DFT results

Crystal & Method & Remark & Adsorption energy vs. the gas-phase atom in the incorporated or restructured geometry [eV] \\
\hline
single Cu adatom on the Al(111) surface whose outermost layer is one-quarter Ni & r2SCAN+rVV10 & this method missed its lab check on metal adatoms; the clean slab's structure differs between functionals; the added element's arrangement is assumed; one such structure, met by chance & -5.429 \\
isolated Mo atom adsorbed on Cu(111) covered by two pseudomorphic Rh overlayers & r2SCAN+rVV10 & this method missed its lab check on metal adatoms; probably depends on the cell's size; the slab's magnetism may be an artefact; the added element's arrangement is assumed; one such structure, met by chance & -6.657 \\